Calculated properties

ZnO, doped with 10^18.1 cm⁻³ Li, grown at 1150 °C with anion share 0.9 and 10^0 bar of hydrogen, annealed at 900 °C by r²SCAN (remark: hydrogen from H2 or its compound with the anion, whichever gives it the lower chemical potential) → Fermi level at 300 K 0.172 eV, acceptor level 0.234 eV, log10 of the compensating charge per cm³ 12.15, log10 of the solubility per cm³ 21.03, supersaturation -1.33 eV